DFT results

At the r2SCAN+D3(BJ) level, the point defect V$_{Te}^{0}$ (site 3 of 8) in triclinic BiSb$_5$SeTe$_8$ in P1 (30-atom cell) shows a mean outward NN displacement Δr around the defect of -0.140 Å and a largest displacement magnitude among host-lattice atoms of 0.760 Å. At the r²SCAN level, the point defect In$_{Au}^{0}$ in monoclinic InAu$_4$ in C2/m (30-atom cell) shows a mean outward NN displacement Δr around the defect of 0.019 Å and a largest displacement magnitude among host-lattice atoms of 0.167 Å.